First-principles data

- Hf(NEt2)4 adsorbed on dried amorphous SiO2, with strained, exposed Si and 1.4 free OH per nm², undissociated, 0.34 molecules/nm²: ωB97M-V//r2SCAN+rVV10 (remark: the same calculation in r2SCAN+rVV10 missed its lab check; one small patch, and a learned potential made the glass; the surface is metastable, as it has a lower form; at best metastable, as a reacted form is lower in r2SCAN+rVV10) adsorption energy (negative if bound) -1.70 eV